DFT results

At the HSE06 level, neutral Vac_N (next to 1 Si) in HfGe4SiN8 (R3m, rhombohedral) (vs. pure elements, 28 atoms/cell) (remark: doubtful: it includes the strain energy of another functional's geometry) shows a defect formation enthalpy ΔH_f of 2.62 eV.